Computed values

| Formula | Space group | System | Method | Shortest interatomic distance to C at the core in charge state 0 [Å] | Loewdin partial charge of the carbon atom at the dislocation core, for overall defect charge 0 [e] | Hirshfeld magnetic moment of C at the dislocation core in charge state 0 [Bohr magnetons] | Core-centre distance of the minimum-energy site, charge 0 [Å] | Excess Voronoi volume of its most stable site in the clean dislocation core, for charge state 0 [%] |
|---|---|---|---|---|---|---|---|---|
| Ge | Fd-3m, cubic | 90° Shockley partial dislocation with an C interstitial, Burgers vector 1/6⟨112⟩, line along ⟨110⟩, glide plane (111), core structure: glide set, with the double-period reconstruction, one defect per 16.1 Å of line | DFT-r2SCAN | 1.94 | -0.61 | 0.51 | 1.2 | 2.2 |